Task: estimate the HISS result for aluminum substituting for silicon in 4H-CSi (on the hexagonal site of Si, net spin 1 μB at charge 0 and 0 μB at charge -1) (remark: the carrier changes its orbital on the way; from an extrapolated curve; such barriers missed their lab check, and real ones can be far lower).
Answer: classical hole capture barrier at charge -1 from the configuration coordinate diagram 0.01 eV

Q: What does rev-vdW-DF2 give for Mo(NH2)Br2/β-Mo2N(001) (mixed Mo/N termination) (remark: this method missed its lab check; some starts fell apart, so it may be short-lived)?
A: The formation energy relative to Mo(s), HBr(g), NH3(g) and H2(g) is -3.92 eV.

Task: estimate the rev-vdW-DF2 result for the reaction Al(CH3)3Cl* → Al(CH3)2Cl* + CH3* on Co(0001) (remark: this method missed its lab check; a bond is so stretched that an adsorbate may be little more than its pieces; a reactant or product has no intact minimum).
Answer: activation energy from the adsorbed reactant 0.04 eV

Q: What does r2SCAN+rVV10 give for polar orthorhombic (Pca21) Hf0.5Zr0.5O2 with Sc on 12.5% of the cation sites and Ta on 12.5% of the cation sites (stress-free, one quasi-random Hf12Zr12Sc4Ta4O64 cell, single domain, axis 1 the long one and 3 along the polarization as counted from fluorite) (remark: not checked against measurements)?
A: The stiffness coefficient C11 is 372 GPa, the stiffness coefficient C22 is 395 GPa, the stiffness coefficient C33 is 383 GPa, the stiffness coefficient C23 is 126 GPa, the stiffness coefficient C13 is 104 GPa and the stiffness coefficient C12 is 142 GPa.